Calculated properties

Q: What does HSE06 on r2SCAN geometries give for Mn-substituted 3C-SiC (F-43m) at a doping level of 1.5×10²¹ atoms/cm³ (3.12% of Si lattice positions) (periodic array of neutral dopants, at the undoped r2SCAN lattice, no spin-orbit coupling) (remark: not checked against measurements)?
A: The theoretical mean energy of the lowest majority-spin impurity band in the gap (above the valence band edge) is 1.49 eV, the theoretical bottom of the lowest majority-spin impurity band in the gap (above the valence band edge) is 1.49 eV, the theoretical top of the lowest majority-spin impurity band in the gap (above the valence band edge) is 1.84 eV, the filling of the lowest majority-spin impurity band in the gap is 100 %, the share on Mn of the lowest majority-spin impurity band in the gap is 44 % and the share on Mn's neighbors of the lowest majority-spin impurity band in the gap is 29 %.